Relaxed structures from a DFT study of these cases:
- HfCl4 adsorbed on a full inhibitor layer of benzotriazole (bound by benzotriazole + OH* → C6H4N3* + H2O; 4.2 per nm²) on amorphous HfO2 with 6.7 OH per nm²
- the reaction [C6H4N3]* + HfCl4 → Cl* + [C6H4N3]HfCl3* at a full inhibitor layer of benzotriazole (bound by benzotriazole + OH* → C6H4N3* + H2O; 4.2 per nm²) on amorphous HfO2 with 6.7 OH per nm²
- the reaction HfCl4 → HfCl3* + Cl* at a full inhibitor layer of benzotriazole (bound by benzotriazole + OH* → C6H4N3* + H2O; 4.2 per nm²) on amorphous HfO2 with 6.7 OH per nm²
- the reaction O-H* + HfCl4 → O-HfCl3* + HCl at a full inhibitor layer of benzotriazole (bound by benzotriazole + OH* → C6H4N3* + H2O; 4.2 per nm²) on amorphous HfO2 with 6.7 OH per nm²
- HfCl4 adsorbed on a full inhibitor layer of benzotriazole (bound by benzotriazole + OH* → C6H4N3* + H2O; 4.2 per nm²), less one molecule per cell, on amorphous HfO2 with 6.7 OH per nm²
- the reaction HfCl4 → HfCl3* + Cl* at a full inhibitor layer of benzotriazole (bound by benzotriazole + OH* → C6H4N3* + H2O; 4.2 per nm²), less one molecule per cell, on amorphous HfO2 with 6.7 OH per nm²
- the reaction O-H* + HfCl4 → O-HfCl3* + HCl at a full inhibitor layer of benzotriazole (bound by benzotriazole + OH* → C6H4N3* + H2O; 4.2 per nm²), less one molecule per cell, on amorphous HfO2 with 6.7 OH per nm²

They can include metastable forms and reference structures, such as a clean host or a free molecule. Learned potentials proposed many of the starting structures, and made any amorphous part.

A slab (C30Cl4H29Hf29N15O58), relaxed in r2SCAN+rVV10 with the first 49 atoms held:
165
Lattice="11.0452 0 0 -0.3012 10.8186 0 0 0 32.5" pbc="T T F"
H 3.936 6.808 6
O 4.147 7.473 6.655
H 0.503 1.544 7.021
H 2.618 3.776 7.005
O 1.034 0.885 7.479
O 1.971 3.436 7.627
H 6.892 8.544 7.691
O 1.544 9.102 7.869
O 9.528 8.735 8.066
Hf 3.057 7.979 8.209
H 4.377 10.627 8.22
O 2.018 6.307 8.3
O 4.565 9.685 8.312
O 6.901 8.257 8.61
Hf -0.088 9.996 8.559
O 10.165 4.413 8.75
Hf 2.333 1.742 8.914
O 4.261 1.958 8.916
Hf 1.026 4.792 8.981
H 6.879 6.044 8.958
O 9.872 0.572 9.287
O 6.962 5.309 9.578
O 7.571 2.533 9.751
Hf 8.725 8.243 9.782
O 1.72 0.124 9.932
Hf 5.617 9.168 10.042
O 1.548 3.061 10.13
Hf 8.717 4.309 10.109
O 3.958 7.954 10.117
Hf 5.618 2.347 10.356
O 9.403 6.454 10.389
O 10.53 9.066 10.431
O 5.564 0.263 10.567
Hf 8.797 1.012 10.78
O 7.66 9.826 10.836
O 0.983 5.385 10.872
O 5.046 4.194 10.951
O 6.887 7.56 10.973
O 9.74 2.813 11.216
Hf 6.206 5.764 11.69
O 1.466 8.172 11.661
Hf 0.733 10.249 11.7
Hf -0.152 6.857 11.828
Hf 0.517 3.438 11.92
O 7.726 4.499 11.956
O 4.279 2.079 12.061
O 6.846 1.814 12.203
Hf 3.387 7.977 12.179
O 5.192 9.052 12.168
O 9.987 0.178 12.238
O 1.036 1.48 12.339
O 4.16 6.138 12.363
O 10.293 5.048 12.626
O 2.842 10.221 12.586
Hf 5.122 0.314 12.685
Hf 7.353 8.696 12.739
Hf 4.02 3.959 12.781
O 9.368 8.109 12.774
O 2.07 4.065 13.199
O 6.726 6.882 13.452
O 6.642 10.432 13.514
Hf 7.422 3.199 13.562
O 5.782 4.356 13.589
O 0.459 9.918 13.692
O 0.385 6.93 13.925
Hf 10.801 1.073 13.955
O -0.002 3.131 14.121
O 8.877 1.791 14.194
O 2.993 8.177 14.243
Hf 10.32 5.124 14.629
O 4.398 0.351 14.696
O 3.8 3.04 14.72
O 8.251 4.813 14.688
Hf 10.158 8.59 14.704
Hf 2.268 10.115 14.705
O 7.89 8.683 14.907
O 6.566 1.868 15.036
Hf 7.955 0.23 15.067
O 1.59 1.166 15.11
Hf 1.831 3.22 15.185
Hf 7.524 6.608 15.259
O 9.607 10.526 15.274
Hf 1.906 6.978 15.51
O 1.128 5.105 15.558
O 9.497 6.825 15.617
O 0.889 8.695 15.808
Hf 4.846 1.925 16.006
O 3.694 6.135 16.023
N 10.023 3.843 16.497
O 5.717 3.763 16.764
N 0.009 3.112 16.949
H 6.673 3.792 16.922
N 2.922 10.182 16.932
O 6.307 6.453 16.953
O 3.189 3.415 17.1
N 7.4 0.206 17.155
N 3.715 0.544 17.39
N 9.15 4.181 17.42
H 9.349 9.197 17.428
Hf 4.476 5.255 17.479
N 6.521 1.12 17.649
H 6.437 7.131 17.637
N 1.668 6.597 17.789
H 2.689 3.189 17.898
N 2.421 9.443 17.88
C 7.951 10.703 18.172
C 10.834 2.983 18.285
C 9.029 9.816 18.254
N 2.562 5.881 18.535
N 0.614 6.949 18.45
C 9.64 3.682 18.582
C 3.479 0.549 18.726
N 6.757 1.396 18.892
C 2.542 10.146 19.029
H 1.394 1.766 19.095
Cl 5.451 8.863 19.088
C 7.843 0.655 19.275
C 0.528 2.376 19.305
H 4.24 2.424 19.505
H 10.55 9.104 19.537
C 9.697 9.763 19.456
N 5.276 5.734 19.606
C 3.725 1.5 19.722
N 5.367 4.422 19.659
C 0.773 6.477 19.717
C 2.004 5.789 19.779
C 9.195 3.852 19.897
H 8.295 4.414 20.112
C 2.141 9.83 20.333
C 8.524 0.577 20.495
C 0.099 2.581 20.597
H 1.681 8.876 20.566
C 9.301 10.542 20.56
N 5.575 6.312 20.764
C -0.046 6.63 20.842
H 10.054 7.153 20.778
C 9.977 3.318 20.893
C 5.766 4.099 20.928
C 3.288 1.196 20.992
H 5.996 1.954 20.999
H 3.323 4.6 21.043
C 2.416 5.181 20.971
H 8.222 1.171 21.343
C 2.358 10.787 21.299
H 0.667 2.149 21.412
Hf 5.615 8.478 21.411
C 6.057 2.878 21.546
H 9.863 10.462 21.483
C 5.88 5.308 21.637
H 3.455 1.907 21.792
H 9.691 3.456 21.929
C 0.4 6.075 22.021
C 1.606 5.348 22.075
Cl 7.794 8.013 22.129
H 2.07 10.587 22.324
Cl 5.607 10.615 22.375
Cl 3.863 7.798 22.822
C 6.437 2.924 22.869
H 10.848 6.176 22.919
H 1.911 4.908 23.017
C 6.235 5.341 22.992
H 6.676 2.001 23.379
C 6.513 4.133 23.585
H 6.286 6.259 23.554
H 6.793 4.11 24.631

A slab (C30Cl4H29Hf29N15O58), relaxed in r2SCAN+rVV10 with the first 49 atoms held:
165
Lattice="11.0452 0 0 -0.3012 10.8186 0 0 0 32.5" pbc="T T F"
H 3.936 6.808 6
O 4.147 7.473 6.655
H 0.503 1.544 7.021
H 2.618 3.776 7.005
O 1.034 0.885 7.479
O 1.971 3.436 7.627
H 6.892 8.544 7.691
O 1.544 9.102 7.869
O 9.528 8.735 8.066
Hf 3.057 7.979 8.209
H 4.377 10.627 8.22
O 2.018 6.307 8.3
O 4.565 9.685 8.312
O 6.901 8.257 8.61
Hf -0.088 9.996 8.559
O 10.165 4.413 8.75
Hf 2.333 1.742 8.914
O 4.261 1.958 8.916
Hf 1.026 4.792 8.981
H 6.879 6.044 8.958
O 9.872 0.572 9.287
O 6.962 5.309 9.578
O 7.571 2.533 9.751
Hf 8.725 8.243 9.782
O 1.72 0.124 9.932
Hf 5.617 9.168 10.042
O 1.548 3.061 10.13
Hf 8.717 4.309 10.109
O 3.958 7.954 10.117
Hf 5.618 2.347 10.356
O 9.403 6.454 10.389
O 10.53 9.066 10.431
O 5.564 0.263 10.567
Hf 8.797 1.012 10.78
O 7.66 9.826 10.836
O 0.983 5.385 10.872
O 5.046 4.194 10.951
O 6.887 7.56 10.973
O 9.74 2.813 11.216
Hf 6.206 5.764 11.69
O 1.466 8.172 11.661
Hf 0.733 10.249 11.7
Hf -0.152 6.857 11.828
Hf 0.517 3.438 11.92
O 7.726 4.499 11.956
O 4.279 2.079 12.061
O 6.846 1.814 12.203
Hf 3.387 7.977 12.179
O 5.192 9.052 12.168
O 9.961 0.185 12.255
O 1.024 1.47 12.338
O 4.169 6.138 12.36
O 10.308 5.066 12.65
O 2.832 10.213 12.56
Hf 5.156 0.322 12.668
Hf 7.366 8.702 12.74
Hf 4.034 3.959 12.789
O 9.367 8.104 12.782
O 2.082 4.05 13.174
O 6.728 6.885 13.44
O 6.661 10.44 13.528
Hf 7.426 3.197 13.58
O 5.798 4.363 13.604
O 0.432 9.908 13.684
Hf 10.784 1.067 13.963
O 0.385 6.95 13.963
O -0.011 3.131 14.09
O 8.866 1.787 14.243
O 2.975 8.168 14.223
O 4.392 0.372 14.628
Hf 2.276 10.117 14.631
O 3.826 3.036 14.72
O 8.271 4.787 14.721
Hf 10.343 5.142 14.661
Hf 10.158 8.592 14.733
O 7.887 8.683 14.913
Hf 7.943 0.218 15.113
O 1.611 1.147 15.084
O 6.551 1.86 15.078
Hf 1.838 3.21 15.142
Hf 7.516 6.598 15.238
O 9.601 10.531 15.321
O 1.156 5.103 15.54
O 9.482 6.819 15.641
Hf 1.926 7.012 15.554
O 0.873 8.735 15.841
O 3.677 6.044 15.923
Hf 4.796 1.846 16.013
N 10.13 3.822 16.576
N 3.25 9.85 16.668
N 0.105 2.969 16.776
O 5.683 3.629 16.86
H 6.648 3.695 16.903
O 6.302 6.337 16.89
O 3.166 3.217 17.075
N 7.255 0.053 17.187
N 3.689 0.199 17.33
Hf 4.398 5.138 17.401
N 3.112 8.815 17.441
N 9.187 3.737 17.483
H 8.982 8.822 17.614
N 6.349 0.959 17.65
H 6.638 6.705 17.722
N 1.554 6.458 17.778
C 10.84 2.274 17.896
H 2.657 2.982 17.863
H 1.346 0.784 18.137
N 0.395 6.579 18.349
C 7.406 10.186 18.276
C 9.609 2.785 18.365
N 2.382 5.587 18.402
C 8.386 9.199 18.436
C 0.463 1.24 18.561
C 3.281 10.691 18.648
C 3.131 9.288 18.721
N 6.208 0.901 18.935
N 5.171 5.868 19.325
C 0.409 5.736 19.418
C 6.713 10.716 19.383
C 1.673 5.102 19.462
C 9.069 2.349 19.579
N 4.985 4.574 19.637
H 3.685 1.742 19.736
C 8.612 8.76 19.724
C 3.571 0.668 19.798
C 10.964 0.821 19.756
H 9.391 8.027 19.89
H 8.145 2.764 19.965
H 2.942 7.558 20.024
C 3.023 8.635 19.958
N 5.98 6.52 20.121
H 0.409 0.029 20.312
C 9.78 1.392 20.271
C 10.455 5.439 20.348
H 9.472 5.889 20.283
H 2.931 3.675 20.511
C 1.965 4.155 20.451
C 6.924 10.233 20.677
C 5.72 4.367 20.753
C 7.88 9.253 20.825
C 3.435 0.02 21.003
C 6.344 5.605 21.063
C 3.031 9.431 21.081
H 9.41 1.045 21.227
H 5.471 2.276 21.278
C 10.759 4.517 21.328
C 0.973 3.882 21.372
C 5.92 3.226 21.542
H 6.369 10.628 21.519
H 8.096 8.863 21.812
H 3.411 0.598 21.921
H 10 4.235 22.046
H 1.159 3.143 22.143
H 2.958 8.972 22.059
C 7.181 5.726 22.182
H 7.658 6.667 22.425
C 6.745 3.367 22.636
Cl -0.128 7.964 22.614
Cl 3.276 6.145 22.873
C 7.364 4.6 22.954
H 6.933 2.512 23.275
H 8.002 4.652 23.828
Hf 1.251 6.607 23.876
Cl 0.191 4.775 24.812
Cl 1.815 7.925 25.673

A slab (C30Cl4H29Hf29N15O58), relaxed in r2SCAN+rVV10 with the first 49 atoms held:
165
Lattice="11.0452 0 0 -0.3012 10.8186 0 0 0 32.5" pbc="T T F"
H 3.936 6.808 6
O 4.147 7.473 6.655
H 0.503 1.544 7.021
H 2.618 3.776 7.005
O 1.034 0.885 7.479
O 1.971 3.436 7.627
H 6.892 8.544 7.691
O 1.544 9.102 7.869
O 9.528 8.735 8.066
Hf 3.057 7.979 8.209
H 4.377 10.627 8.22
O 2.018 6.307 8.3
O 4.565 9.685 8.312
O 6.901 8.257 8.61
Hf -0.088 9.996 8.559
O 10.165 4.413 8.75
Hf 2.333 1.742 8.914
O 4.261 1.958 8.916
Hf 1.026 4.792 8.981
H 6.879 6.044 8.958
O 9.872 0.572 9.287
O 6.962 5.309 9.578
O 7.571 2.533 9.751
Hf 8.725 8.243 9.782
O 1.72 0.124 9.932
Hf 5.617 9.168 10.042
O 1.548 3.061 10.13
Hf 8.717 4.309 10.109
O 3.958 7.954 10.117
Hf 5.618 2.347 10.356
O 9.403 6.454 10.389
O 10.53 9.066 10.431
O 5.564 0.263 10.567
Hf 8.797 1.012 10.78
O 7.66 9.826 10.836
O 0.983 5.385 10.872
O 5.046 4.194 10.951
O 6.887 7.56 10.973
O 9.74 2.813 11.216
Hf 6.206 5.764 11.69
O 1.466 8.172 11.661
Hf 0.733 10.249 11.7
Hf -0.152 6.857 11.828
Hf 0.517 3.438 11.92
O 7.726 4.499 11.956
O 4.279 2.079 12.061
O 6.846 1.814 12.203
Hf 3.387 7.977 12.179
O 5.192 9.052 12.168
O 9.986 0.179 12.238
O 1.036 1.48 12.339
O 4.161 6.138 12.363
O 10.294 5.049 12.627
O 2.842 10.218 12.584
Hf 5.129 0.315 12.683
Hf 7.354 8.695 12.74
Hf 4.02 3.958 12.781
O 9.366 8.108 12.772
O 2.071 4.06 13.196
O 6.726 6.88 13.454
O 6.645 10.432 13.515
Hf 7.423 3.201 13.563
O 5.783 4.355 13.59
O 0.458 9.917 13.691
O 0.383 6.934 13.927
Hf 10.801 1.073 13.956
O -0.002 3.132 14.121
O 8.878 1.792 14.196
O 2.988 8.173 14.243
Hf 10.323 5.129 14.63
O 4.399 0.36 14.683
O 3.801 3.042 14.723
O 8.252 4.813 14.691
Hf 10.157 8.589 14.705
Hf 2.274 10.116 14.692
O 7.888 8.68 14.909
O 6.567 1.871 15.041
Hf 7.957 0.232 15.069
O 1.594 1.163 15.11
Hf 1.831 3.22 15.182
Hf 7.522 6.607 15.263
O 9.606 10.527 15.276
O 1.136 5.11 15.55
Hf 1.907 6.985 15.526
O 9.494 6.824 15.619
O 0.881 8.699 15.813
Hf 4.843 1.921 16.005
O 3.695 6.144 16.047
N 10.035 3.854 16.502
O 5.708 3.755 16.772
N 0.02 3.111 16.939
H 6.666 3.794 16.915
N 2.99 10.13 16.894
O 6.316 6.43 16.967
O 3.186 3.402 17.103
N 7.415 0.215 17.16
N 3.723 0.505 17.375
N 9.167 4.18 17.434
H 9.381 9.227 17.434
Hf 4.47 5.245 17.494
N 6.519 1.112 17.655
H 6.489 7.072 17.674
N 1.651 6.567 17.798
N 2.535 9.344 17.826
H 2.678 3.181 17.898
C 7.954 10.702 18.184
C 10.849 2.959 18.272
C 9.036 9.819 18.269
N 2.542 5.853 18.547
N 0.59 6.912 18.452
C 9.658 3.657 18.585
C 3.491 0.469 18.711
N 6.737 1.371 18.906
H 1.402 1.713 19.049
C 2.617 10.029 18.989
Cl 5.525 8.825 19.139
C 7.824 0.634 19.292
C 0.541 2.326 19.276
H 4.156 2.365 19.529
C 9.679 9.743 19.484
N 5.266 5.693 19.627
H 10.535 9.088 19.571
C 3.691 1.41 19.727
N 5.336 4.379 19.677
C 0.74 6.435 19.719
C 1.974 5.753 19.787
C 9.217 3.801 19.905
H 8.319 4.361 20.136
C 2.231 9.668 20.287
C 8.483 0.537 20.522
H 1.813 8.691 20.5
C 0.116 2.504 20.574
C 9.259 10.501 20.594
N 5.579 6.263 20.786
C -0.085 6.586 20.837
H 10.014 7.107 20.766
C 9.999 3.241 20.888
C 5.734 4.046 20.943
C 3.27 1.059 20.99
H 5.93 1.895 21.014
C 2.382 5.151 20.984
H 3.294 4.578 21.064
C 2.4 10.615 21.271
H 8.168 1.12 21.373
H 0.683 2.051 21.378
Hf 5.632 8.422 21.462
H 9.802 10.406 21.526
C 6.006 2.82 21.56
C 5.871 5.252 21.655
H 3.401 1.763 21.804
H 9.715 3.356 21.927
C 0.356 6.037 22.021
C 1.565 5.316 22.083
Cl 7.801 7.952 22.2
H 2.118 10.383 22.291
Cl 5.601 10.552 22.442
C 6.391 2.859 22.882
H 10.797 6.136 22.915
Cl 3.883 7.721 22.873
H 1.868 4.88 23.028
C 6.23 5.277 23.009
H 6.617 1.933 23.391
C 6.489 4.065 23.599
H 6.296 6.193 23.573
H 6.771 4.034 24.644

A slab (C30H29Hf28N15O58), relaxed in r2SCAN+rVV10 with the first 49 atoms held:
160
Lattice="11.0452 0 0 -0.3012 10.8186 0 0 0 32.5" pbc="T T F"
H 3.936 6.808 6
O 4.147 7.473 6.655
H 0.503 1.544 7.021
H 2.618 3.776 7.005
O 1.034 0.885 7.479
O 1.971 3.436 7.627
H 6.892 8.544 7.691
O 1.544 9.102 7.869
O 9.528 8.735 8.066
Hf 3.057 7.979 8.209
H 4.377 10.627 8.22
O 2.018 6.307 8.3
O 4.565 9.685 8.312
O 6.901 8.257 8.61
Hf -0.088 9.996 8.559
O 10.165 4.413 8.75
Hf 2.333 1.742 8.914
O 4.261 1.958 8.916
Hf 1.026 4.792 8.981
H 6.879 6.044 8.958
O 9.872 0.572 9.287
O 6.962 5.309 9.578
O 7.571 2.533 9.751
Hf 8.725 8.243 9.782
O 1.72 0.124 9.932
Hf 5.617 9.168 10.042
O 1.548 3.061 10.13
Hf 8.717 4.309 10.109
O 3.958 7.954 10.117
Hf 5.618 2.347 10.356
O 9.403 6.454 10.389
O 10.53 9.066 10.431
O 5.564 0.263 10.567
Hf 8.797 1.012 10.78
O 7.66 9.826 10.836
O 0.983 5.385 10.872
O 5.046 4.194 10.951
O 6.887 7.56 10.973
O 9.74 2.813 11.216
Hf 6.206 5.764 11.69
O 1.466 8.172 11.661
Hf 0.733 10.249 11.7
Hf -0.152 6.857 11.828
Hf 0.517 3.438 11.92
O 7.726 4.499 11.956
O 4.279 2.079 12.061
O 6.846 1.814 12.203
Hf 3.387 7.977 12.179
O 5.192 9.052 12.168
O 9.961 0.185 12.255
O 1.025 1.47 12.339
O 4.17 6.138 12.361
O 10.309 5.065 12.648
O 2.832 10.212 12.559
Hf 5.159 0.323 12.667
Hf 7.366 8.701 12.74
Hf 4.034 3.959 12.79
O 9.366 8.104 12.779
O 2.083 4.047 13.174
O 6.729 6.884 13.441
O 6.663 10.44 13.526
Hf 7.427 3.199 13.579
O 5.798 4.363 13.605
O 0.432 9.908 13.684
Hf 10.785 1.068 13.963
O 0.383 6.951 13.963
O -0.009 3.132 14.094
O 8.866 1.789 14.241
O 2.971 8.166 14.225
O 4.392 0.372 14.628
Hf 2.276 10.117 14.627
O 3.826 3.034 14.721
O 8.274 4.788 14.717
Hf 10.347 5.147 14.658
Hf 10.158 8.591 14.732
O 7.886 8.684 14.913
Hf 7.945 0.22 15.11
O 1.611 1.147 15.088
O 6.552 1.859 15.08
Hf 1.839 3.21 15.145
Hf 7.518 6.597 15.238
O 9.602 10.532 15.319
O 1.163 5.107 15.535
O 9.482 6.819 15.643
Hf 1.931 7.015 15.57
O 0.865 8.735 15.842
O 3.682 6.046 15.937
Hf 4.796 1.843 16.014
N 10.134 3.839 16.574
N 3.248 9.843 16.659
N 0.107 2.987 16.788
O 5.688 3.627 16.85
H 6.653 3.696 16.888
O 6.309 6.333 16.894
O 3.172 3.215 17.078
N 7.272 0.067 17.189
N 3.69 0.18 17.337
Hf 4.408 5.134 17.407
N 3.095 8.797 17.416
N 9.193 3.778 17.484
H 9.036 8.872 17.596
N 6.347 0.949 17.657
H 6.658 6.687 17.726
N 1.561 6.437 17.792
C 10.843 2.318 17.924
H 2.665 2.985 17.868
H 1.346 0.831 18.2
C 7.44 10.204 18.273
C 9.614 2.844 18.385
N 2.403 5.587 18.428
N 0.415 6.577 18.386
C 8.436 9.233 18.423
C 0.462 1.298 18.611
C 3.105 9.252 18.702
C 3.269 10.655 18.651
N 6.208 0.88 18.943
N 5.202 5.837 19.341
C 6.738 10.714 19.385
C 1.719 5.145 19.524
C 0.454 5.775 19.486
C 9.069 2.43 19.604
N 5.023 4.535 19.621
C 8.672 8.785 19.706
C 3.548 0.613 19.814
C 10.959 0.901 19.812
H 3.665 1.688 19.773
H 9.463 8.062 19.859
C 2.961 8.583 19.926
H 8.145 2.853 19.98
H 2.861 7.508 19.974
N 5.984 6.48 20.171
C 9.774 1.481 20.313
H 0.401 0.119 20.382
H 9.534 5.957 20.387
C 10.522 5.516 20.453
H 3.001 3.761 20.608
C 2.038 4.247 20.554
C 5.735 4.311 20.748
C 6.963 10.223 20.675
C 7.934 9.257 20.812
C 3.074 10.767 21.006
C 6.338 5.548 21.099
C 2.947 9.359 21.062
H 5.499 2.205 21.218
H 9.397 1.148 21.272
C 5.931 3.153 21.515
C 1.067 4.012 21.505
C 10.848 4.634 21.458
H 6.401 10.599 21.52
H 8.155 8.857 21.795
H 3.335 0.515 21.929
H 2.826 8.883 22.027
H 10.108 4.384 22.208
C 7.152 5.651 22.236
H 1.276 3.311 22.305
H 7.613 6.591 22.509
C 6.733 3.278 22.628
C 7.332 4.509 22.985
H 6.92 2.409 23.249
H 7.95 4.548 23.874

A slab (C30Cl4H29Hf29N15O58), relaxed in r2SCAN+rVV10 with the first 49 atoms held:
165
Lattice="11.0452 0 0 -0.3012 10.8186 0 0 0 32.5" pbc="T T F"
H 3.936 6.808 6
O 4.147 7.473 6.655
H 0.503 1.544 7.021
H 2.618 3.776 7.005
O 1.034 0.885 7.479
O 1.971 3.436 7.627
H 6.892 8.544 7.691
O 1.544 9.102 7.869
O 9.528 8.735 8.066
Hf 3.057 7.979 8.209
H 4.377 10.627 8.22
O 2.018 6.307 8.3
O 4.565 9.685 8.312
O 6.901 8.257 8.61
Hf -0.088 9.996 8.559
O 10.165 4.413 8.75
Hf 2.333 1.742 8.914
O 4.261 1.958 8.916
Hf 1.026 4.792 8.981
H 6.879 6.044 8.958
O 9.872 0.572 9.287
O 6.962 5.309 9.578
O 7.571 2.533 9.751
Hf 8.725 8.243 9.782
O 1.72 0.124 9.932
Hf 5.617 9.168 10.042
O 1.548 3.061 10.13
Hf 8.717 4.309 10.109
O 3.958 7.954 10.117
Hf 5.618 2.347 10.356
O 9.403 6.454 10.389
O 10.53 9.066 10.431
O 5.564 0.263 10.567
Hf 8.797 1.012 10.78
O 7.66 9.826 10.836
O 0.983 5.385 10.872
O 5.046 4.194 10.951
O 6.887 7.56 10.973
O 9.74 2.813 11.216
Hf 6.206 5.764 11.69
O 1.466 8.172 11.661
Hf 0.733 10.249 11.7
Hf -0.152 6.857 11.828
Hf 0.517 3.438 11.92
O 7.726 4.499 11.956
O 4.279 2.079 12.061
O 6.846 1.814 12.203
Hf 3.387 7.977 12.179
O 5.192 9.052 12.168
O 9.973 0.173 12.24
O 1.026 1.473 12.333
O 4.156 6.142 12.366
O 10.283 5.046 12.621
O 2.832 10.226 12.585
Hf 5.122 0.313 12.702
Hf 4.018 3.959 12.769
O 9.373 8.114 12.752
Hf 7.354 8.704 12.757
O 2.067 4.054 13.173
O 6.728 6.879 13.476
Hf 7.405 3.193 13.564
O 5.78 4.363 13.581
O 6.623 10.423 13.58
O 0.435 9.915 13.689
Hf 10.78 1.061 13.945
O 0.407 6.937 13.894
O -0.021 3.111 14.099
O 8.854 1.761 14.204
O 3.029 8.216 14.268
Hf 10.314 5.089 14.616
O 4.359 0.357 14.713
O 3.804 3.038 14.693
O 8.238 4.756 14.747
Hf 10.136 8.585 14.692
Hf 2.23 10.138 14.713
O 7.943 8.662 14.88
O 6.531 1.875 15.023
Hf 7.968 0.25 15.143
O 1.569 1.167 15.086
Hf 1.833 3.209 15.149
Hf 7.532 6.575 15.287
O 9.611 10.529 15.315
O 1.14 5.095 15.484
O 9.524 6.775 15.525
Hf 1.871 6.982 15.458
O 0.888 8.694 15.798
O 3.702 6.195 15.927
Hf 4.829 1.95 16.013
H 4.906 8.553 16.012
N 10.123 3.831 16.541
Cl 5.654 9.391 16.682
O 5.642 3.803 16.788
N 0.154 3.113 16.912
H 6.6 3.882 16.883
O 3.172 3.435 17.042
O 6.344 6.408 16.995
N 2.748 10.342 16.98
N 7.748 0.772 17.278
Hf 4.381 5.305 17.42
N 3.69 0.624 17.456
N 9.399 4.267 17.546
N 6.587 1.389 17.652
N 1.557 6.483 17.723
H 2.635 3.267 17.832
N 2.289 9.576 17.923
H 10.095 10.552 17.854
Cl 8.875 8.026 18.05
C 0.127 3.102 18.267
C 8.511 0.671 18.404
N 0.629 7.064 18.41
N 2.345 5.655 18.473
C 9.772 0.119 18.65
C 10.039 3.844 18.666
Hf 6.687 7.559 18.653
C 3.609 0.535 18.814
Cl 4.266 7.54 18.83
N 6.585 1.694 18.911
H 1.787 1.877 18.936
C 2.619 10.162 19.1
C 0.984 2.541 19.217
C 7.751 1.245 19.443
N 5.664 4.952 19.543
H 4.456 2.355 19.663
C 0.792 6.671 19.697
C 3.982 1.406 19.843
C 1.897 5.796 19.751
N 6.617 5.851 19.93
C 10.174 0.082 19.967
C 9.767 4.076 20.017
H -0.206 10.47 20.205
H 8.903 4.647 20.315
C 2.377 9.747 20.418
C 0.714 2.796 20.543
N 5.375 4.123 20.49
Cl 6.63 9.067 20.489
H 1.885 8.808 20.625
C 8.188 1.231 20.77
H 10.33 7.779 20.777
C 10.645 3.562 20.94
C 0.12 7.093 20.851
C 9.392 0.616 21.014
H 3.228 4.672 21.048
C 2.382 5.342 20.984
C 3.723 0.999 21.132
C 6.921 5.566 21.227
H 1.366 2.375 21.298
C 2.798 10.584 21.424
H 7.586 1.663 21.56
C 6.143 4.445 21.569
H 3.999 1.657 21.948
H 8.394 7.017 21.883
H 9.771 0.559 22.027
H 10.472 3.737 21.995
C 1.739 5.795 22.117
C 7.805 6.148 22.139
C 0.618 6.653 22.058
H 2.639 10.3 22.458
C 6.23 3.855 22.834
H 0.155 6.977 22.983
H 5.635 2.987 23.089
H 2.101 5.476 23.088
C 7.882 5.556 23.383
C 7.111 4.424 23.727
H 8.553 5.973 24.124
H 7.216 4.001 24.719
